Computed values

Q: What does r2SCANh give for Sc32PdSe32S15 (#8)?
A: The mass density is 4.08 g cm⁻³.

Q: What does r2SCAN+rVV10 give for the zirconium tantalum sulfide ZrTaS (#129)?
A: The E_form is -1.15 eV per atom.

Task: estimate the DFT (r2SCAN) result for the Zr-Co-Al compound Zr2Co3Al (#212).
Answer: maximum on-site magnetic moment 1.49 μ_B, μ_0M_s 0.44 T, absolute spin polarisation at the Fermi level 2 % and lowest energy among non-FM spin configurations, referenced to FM 14 meV per magnetic atom

Q: What does r2SCAN+rVV10 give for Hf9C8O2 (#166)?
A: The cell volume per atom is 12.2 Å^3/atom.

Task: estimate the DFT (r2SCAN) result for the Ba24Sb7HB8O24 (001) surface (#8) (remark: may be polar).
Answer: surface energy 0.55 J m-2

Q: What does DFT (r2SCAN) give for the hafnium tin oxide HfSn4O6 (#114)?
A: The net spin moment is 0.00 μB per atom.

Task: estimate the r2SCAN+D4 result for the tantalum tungsten oxide Ta2W2O11 (#166).
Answer: E_form -2.67 eV per atom

Task: estimate the a search for other structures (r2SCAN, from learned potentials' guesses) result for the Hf-Ru-In compound Hf5Ru8In5 (#65).
Answer: energy above this phase of the most stable alternative polymorph from a structure search 6 meV atom⁻¹

Q: What does DFT (r2SCAN) give for Ba2Gd2W6Si6C3I (P4/mmm)?
A: The incompressibility is 96 GPa.

Q: What does DFT (r2SCAN) give for Pd2SrBaB2N2 (#129)?
A: The E_form is -0.93 eV per atom.

Q: What does DFT (r2SCAN) give for the (102) surface of Ni4IrB3 (I4/mcm) (no spin) (remark: perhaps lowered by a distortion)?
A: The surface energy is 1.74 J m-2.

Task: estimate the DFT (r2SCAN) result for Ti13Mo4Pt15N6 (Pm-3m).
Answer: cell volume per atom 13.5 Å^3/atom

Task: estimate the DFT (r2SCAN) result for the (111) facet of niobium gallium silicide NbGaSi (#63).
Answer: surface energy 1.77 J m-2

Q: What does hybrid DFT (HSE06) give for the barium palladium hafnium oxide Ba4Pd2HfO8 (#119)?
A: The calculated smallest direct gap is 2.27 eV, the calculated band gap including spin-orbit coupling is 1.78 eV, the mass density is 7.26 g cm⁻³ and the E_hull (compound itself excluded from the hull) is 31 meV atom⁻¹.

Q: What does DFT (r2SCAN) give for the yttrium scandium oxide YScO3 (#148)?
A: The net spin moment is 0.00 μB per atom.

Task: estimate the r2SCAN+rVV10 result for SnMg2SiAs4 (#82).
Answer: elastic shear modulus 28 GPa and modulus of elasticity in tension 73 GPa

Task: estimate the r2SCAN+rVV10 result for NaAs (P21/c).
Answer: mass density 3.54 g cm⁻³, E_hull (compound itself excluded from the hull) -31 meV atom⁻¹ and cohesion energy 2.61 eV per atom

Q: What does DFT (r2SCAN) give for the uranium rhenium boride UReB4 (#174) (remark: 62% if the elements aren't told apart)?
A: The largest {hkl} Wulff area fraction is 38 %.

Q: What does r2SCAN+rVV10 give for GaAgP2S6 (#163)?
A: The incompressibility is 35 GPa.

Task: estimate the hybrid DFT (HSE06) result for In7GaO12 (C2/c).
Answer: calculated smallest direct gap 2.69 eV

Task: estimate the r2SCAN+rVV10 result for the (0001) facet of cadmium tin arsenide CdSn2As2 (#166).
Answer: WF 4.48 eV

Task: estimate the r2SCAN+rVV10 result for the (311) facet of actinium oxide AcO (#216) (remark: may be polar).
Answer: surface energy 0.39 J m-2

Q: What does DFT (r2SCAN) give for the bismuth hafnium nitride Bi2Hf4N3 (#164)?
A: The largest {hkl} Wulff area fraction is 87 % and the elongation of the Wulff polyhedron is 1.

Q: What does r2SCAN+U give for 4H-SrMnO3 (P63/mmc)?
A: The elastic shear modulus is 82 GPa and the modulus of elasticity in tension is 205 GPa.